* InGa2P3 (C2/m): PET-OMAD-S (machine-learned potential) formation energy per atom -0.21 eV/atom
* Au8Al (I4/mmm): SevenNet-l3i5 (machine-learned potential) formation energy per atom -0.12 eV/atom
* In2ZnZrN4 (Pm): MACE-MPA-0 (machine-learned potential) formation energy per atom -0.34 eV/atom
* LaYCdZn (P4mm): GGA-PBEsol formation energy per atom -0.32 eV/atom
* SrAl2S4 (I422): r²SCAN formation energy per atom -1.70 eV/atom
* Al2Si2O7 (C2/m): MACE-MPA-0 (machine-learned potential) formation energy per atom -2.98 eV/atom [experiment: Al2Si2O7 (metakaolinite): formation enthalpy -792.7 kcal/mol (298 K)]
* ordered Hg0.25Mg0.75Se (P-43m): optB86b-vdW formation energy per atom -0.98 eV/atom
* ZnSnBi2 (R3m): HSE formation energy per atom 0.04 eV/atom
* WNi2Au (P4/mmm): r2SCAN-L (remark: doubtful: it includes the strain energy of another functional's geometry) formation energy per atom 0.06 eV/atom
* InGa2B2Bi5 (R3m): PET-MAD-S 1.6 (machine-learned potential) formation energy per atom 0.42 eV/atom
* ordered Ge0.25Sn0.75Te0.75Se0.25 (Amm2): MS-PBEl formation energy per atom -0.21 eV/atom
* NaAuAl2Se4 (I-4): r²SCAN formation energy per atom -0.88 eV/atom
* Ga2AlBAs4 (P3m1): LDA formation energy per atom -0.11 eV/atom
* La3EuPo4 (Pm-3m): r²SCAN formation energy per atom -1.53 eV/atom
* NiCu3 (Pmmm): r2SCAN+rVV10 (remark: doubtful: it includes the strain energy of another functional's geometry) formation energy per atom 0.03 eV/atom
* ordered Cd0.25Hg0.75TlCl (I-42m): vdW-DF3-opt1 (remark: doubtful: it includes the strain energy of another functional's geometry) formation energy per atom -0.68 eV/atom